DFT results

monoclinic LaY5N6 (C2/m) / DFT-HSE06 (remark: doubtful: it includes the strain energy of another functional's geometry) / E_form -1.8 eV/atom
Y2S2Se (Immm) / SevenNet-l3i5 (machine-learned potential) / E_form -2.0 eV/atom